Calculated properties

crystal & space group & functional & result \\
\hline
Pa2N3Cl & C2/m & r2SCAN+rVV10 & b-axis electron effective mass 3.7 mₑ; m_e* (⊥ bc) 4.7 mₑ; c-axis electron effective mass 27 mₑ \\
CoCdBr4 & C222_1 & r2SCAN+U+rVV10 & a-axis electron effective mass 5.6 mₑ; b-axis electron effective mass 11 mₑ; c-axis electron effective mass 25 mₑ \\
Sr3CoIrO6 & C2/c & r2SCAN+U & electron eff. mass (35° off the (100) normal) 11 mₑ; m_e* (35° from [001]) 31 mₑ \\
ScBaNaF6 & P-31c & r²SCAN & electron effective mass in the ab plane 7.1 mₑ; c-axis electron effective mass 7.9 mₑ \\